First-principles data

Formula & Space group & System & Method & Calculated band-gap energy [eV] & observed \\
\hline
TaN & P-62m & (10-11) surface, 4.9 Å film & GGA-PBEsol & 0.00 & bulk TaN (ε, hexagonal, P-62m): band gap = 0 eV (a metal, no gap) \\
HfSn & - & slab cut parallel to the (11-20) plane, around 8 angstroms thick, outermost hafnium swapped out for rhodium & LDA & 0.00 & - \\
orthorhombic CaI$_{2}$ & Pnnm, orthorhombic & - & HSE06@PBE & 4.73 & CaI2 (P-3m1): band gap = 6.0 eV \\
SiGe5N8 & Pm & - & GGA-PBEsol & 2.50 & - \\